Simulation summary

TaWCo4Al2 (P4/mmm) was studied in OFR2, where its net magnetic moment μ equals 0.62 μB/atom. Cd₂FeRh₄Zn (P4/mmm, #123) (lattice fixed to that of FeRh₄ZnIn₂) was studied in rVV10, where its net magnetic moment μ equals 0.56 μB/atom.